First-principles data

When a (101)-oriented surface of SnHf<sub>5</sub>Sb<sub>2</sub> in I4/mcm (12.5 Å slab) is calculated with vdW-DF-C09 (remark: doubtful: it includes the strain energy of another functional's geometry), the surface formation energy is 1.61 J m-2.

We ran PET-MAD-S 1.6 (machine-learned potential) on a (100)-oriented surface of Ag<sub>2</sub>Pt<sub>5</sub>Mg in I4/mmm (7.9 Å slab) and found that its surface formation energy is 1.66 J m-2.

We ran vdW-DF-cx on a (010)-oriented surface of ordered In<sub>0.8</sub>Ga<sub>0.2</sub>Te in Immm (12.3 Å slab) (remark: doubtful: it includes the strain energy of another functional's geometry) and found that its surface formation energy is 0.35 J m-2.

When a (110)-oriented surface of Ag<sub>4</sub>Pt<sub>5</sub> in I4/mmm (12.0 Å slab) is calculated with HISS (remark: doubtful: it includes the strain energy of another functional's geometry), the surface formation energy is 1.33 J m-2.

We ran r²SCAN on a (010)-oriented surface of WVAsP in Pmn2<sub>1</sub> (17.1 Å slab) and found that its surface formation energy is 2.13 J m-2.

When a (100)-oriented surface of AlCaSiN<sub>3</sub> in P2<sub>1</sub> (4.9 Å slab) is calculated with r²SCAN, the surface formation energy is 1.57 J m-2.

When a (101)-oriented surface of Ni<sub>5</sub>HfSc<sub>4</sub> in P4/mmm (9.2 Å slab) is calculated with r²SCAN, the surface formation energy is 1.99 J m-2.

When a (10-10)-oriented surface of SnY<sub>2</sub>N in P6<sub>3</sub>/mmc (15.1 Å slab) is calculated with PBEsol, the surface formation energy is 1.59 J m-2.

We ran HSE06 on a (11-20)-oriented surface of WB<sub>2</sub> in R-3m (9.0 Å slab) (remark: doubtful: it includes the strain energy of another functional's geometry) and found that its surface formation energy is 3.26 J m-2.

When the (100) surface of Fe3Pt4Ni2 in C2/m (11.8 Å film) is calculated with MACE-MPA-0 (machine-learned potential), the surface formation energy is 2.13 J m-2.

We ran vdW-DF2 on a (001)-oriented surface of V<sub>2</sub>SrO<sub>6</sub> in C2/c (8.4 Å slab) (remark: doubtful: it includes the strain energy of another functional's geometry) and found that its surface formation energy is 0.45 J m-2.

We ran vdW-DF3-opt1 on a (100)-oriented surface of CuPd<sub>2</sub>Zr in Pmmn (9.1 Å slab) (remark: doubtful: it includes the strain energy of another functional's geometry) and found that its surface formation energy is 1.85 J m-2.